Computed values

- SSe<sub>2</sub>Y<sub>2</sub> (Immm, orthorhombic): DFT-r2SCAN electron effective mass 0.45 electron masses
- AlBaHSn (P3m1, trigonal): DFT-PBEsol electron effective mass 0.40 electron masses
- Cs<sub>3</sub>Nb<sub>2</sub>O<sub>8</sub>Y (P-3m1, trigonal): DFT-PBEsol electron effective mass 0.90 electron masses
- BaCaCdP<sub>2</sub> (Cmc2<sub>1</sub>, orthorhombic): DFT (LDA) electron effective mass 0.35 electron masses